Calculated properties

Calculations on CaRuCuSi<sub>2</sub> in I-4m2, no. 119 with PET-MAD-S 1.6 (machine-learned potential) yield a V/N of 16.2 A^3/atom. With GW (G₀W₀@r2SCAN), we obtain for Pb<sub>Si</sub> (4-fold site) in benitoite-type BaSi<sub>4</sub>O<sub>9</sub> (1 in 8) a calculated maximum bandgap in the neighbourhood of the Fermi energy of 4.772 eV and a calculated energy gap between occupied and unoccupied states of 4.772 eV. With r2SCAN, we obtain for Sb substituting for Te (site 4 of 5) in Pb5Cd2Se2Te5 in Cm (1 in 15) (remark: doubtful: the moment doesn't fit the electron count, so bands are partly filled on this k-mesh) a net μ<sub>spin</sub> per cell of 0.556 μ_B and a max. atomic spin moment m<sub>s</sub> of 0.104 μ_B. With HSE06, we obtain for a (100)-oriented film of RbCaSb (about 11 Å thick, with Ba for the outermost Ca) an electron affinity (EA) of 1.55 eV. Calculations on Ga<sub>Ir</sub> (q = 0) in ZrIrGa<sub>2</sub> in Cmcm, no. 63 (32-atom cell) with HSE06 yield an electronic density of states near the Fermi level (within about 0.4 eV) of 0.226 states/eV per atom. Calculations on a (10-11)-oriented PtAu<sub>8</sub>Ag<sub>6</sub> surface in R-3, no. 148 (11.7 Å film) with r2SCAN yield a work function φ of 4.52 eV. With HSE06+D3(BJ), we obtain for Ga<sub>i</sub> (q = 0) in Pt<sub>3</sub>GaO<sub>8</sub> in R-3m, no. 166 (24-atom cell) an electronic density of states near the Fermi level (within about 0.4 eV) of 0.294 states/eV per atom. Calculations on Sc<sub>3</sub>Zr in P4/mmm, no. 123 with HSE06 (remark: doubtful: it includes the strain energy of another functional's geometry) yield an E<sub>form</sub> of 0.05 eV per atom. With r2SCAN, we obtain for Pt<sub>i</sub> (q = 0) in HfPtSi in P2<sub>1</sub>/m, no. 11 (36-atom cell, from the pure elements) an E<sub>form</sub> of 3.86 eV. With AM05, we obtain for a (1 0 1)-oriented RhPd<sub>5</sub> surface in P4/mmm, no. 123 (10.6 Å film) a calculated energy gap of 0.00 eV. With r2SCAN, we obtain for a (0 0 1)-oriented VOF surface in P4<sub>1</sub>2<sub>1</sub>2, no. 92 (4.6 Å film) a magnetization M of 0.67 μB per atom. With PBEsol, we obtain for B3AlSb3As in Pmm2 a V/N of 19.2 A^3/atom. With SevenNet-l3i5 (machine-learned potential), we obtain for a (1 0 0)-oriented CuAl2-type Ta<sub>2</sub>Ni surface in I4/mcm, no. 140 (6.2 Å film) a surface energy σ of 2.33 J m-2. With r2SCAN, we obtain for Ge substituting for Si in La2InSi2 in P4/mbm (1 in 12) a cell parameter a of 7.557 Å, a lattice parameter c of 4.485 Å, a mean distance between the dopant and the closest atom of 2.425 Å and a ΔV<sub>atom</sub>/V<sub>atom</sub> of 0.301 %. With PET-OMAD-S (machine-learned potential), we obtain for a (1 1 0)-oriented LiMgPtSb surface in F-43m, no. 216 (9.1 Å film) a surface energy σ of 0.55 J m-2. Calculations on Pb2CdSeTe2 in P3m1 with SOGGA yield a calculated energy gap between occupied and unoccupied states of 0.143 eV.